r2SCAN predicts that the Sc-Rh-Cu-Ga compound ScRh4CuGa2 [P4/mmm] has a V/N of 13.9 Å^3/atom.

r2SCAN gives the W-Cr-Mn compound W2CrMn3 [R-3m] a V/N of 13.0 Å^3/atom.

r2SCAN gives ThMgCu2Si2 (thorium magnesium copper silicide) [P-3m1] a V/N of 17.3 Å^3/atom.

r2SCAN+U predicts that CrPaTiO6 (chromium protactinium titanium oxide) [P-31c] has a V/N of 11.6 Å^3/atom.

r2SCAN predicts that WFe14Ge [Cmmm] has a V/N of 12.0 Å^3/atom.

r2SCAN gives Na5PaO5 [C2/m] a V/N of 14.5 Å^3/atom.

r2SCAN predicts that AsB2InNb4 [P-6m2] has a V/N of 15.8 Å^3/atom.

r2SCAN predicts that LaPdGeN [P4/nmm] has a V/N of 17.6 Å^3/atom.